Calculated properties

Crystal & Case & Functional & Remark & Result \\
\hline
amorphous InGaZnO4 & O atom (bonded to 2 In and 1 Ga; 3.34 Å from the defect) at an O vacancy holding one H (charge -1; as H on metal; the missing O was bonded to 3 In and 1 Ga; nearest metals Ga at 2.0 Å, Ga at 2.2 Å, In at 2.3 Å, In at 2.3 Å and In at 2.9 Å) & r2SCAN & such values missed their lab check; a learned potential made the glass; metals trap two of the electrons, and in HSE06 such forms are almost never as stable as charge +1; includes a lasting rearrangement of the glass & ¹⁷O NMR quadrupolar coupling parameter C_Q 4.07 MHz; quadrupolar asymmetry parameter ηQ 0.31 \\
HfSiO4 with an amorphous structure & one triplet O2 molecule, site: one cell's bottleneck, ring: 4 Hf, 2 Si, 6 O, center to nearest atom of undisturbed glass: 1.99 Å, shortest contact: O–O 2.45 Å & rev-vdW-DF2 on r2SCAN+rVV10 geometries & not checked against measurements; a learned potential made the glass; the search can miss sites where the gas takes an electron or reacts & energy barrier for permeation from the gas phase to the highest saddle point on the most favourable path through the glass 1.07 eV; diffusion barrier (highest point on the lowest-barrier path through the glass, relative to the lowest-energy site) 1.38 eV \\